| Formula | Case | Functional | Highest filled level relative to the vacuum (on the atom's side) [eV] | Lowest empty level relative to the vacuum (on the atom's side) [eV] |
|---|---|---|---|---|
| single Ir atom on a suspended 1T-PtSe2 monolayer containing a single Pt vacancy | adsorption from the upper side, 47 sheet atoms per supercell | HSE06+rVV10 on r2SCAN+rVV10 geometries | -5.51 | -4.49 |
| one Zn atom on a free-standing h-BN monolayer with a four-atom vacancy (one N atom plus its three nearest neighbors removed) | adsorption geometry, 68-atom sheet under periodic boundary conditions | HSE06+rVV10 on r2SCAN+rVV10 geometries | -6.56 | -5.26 |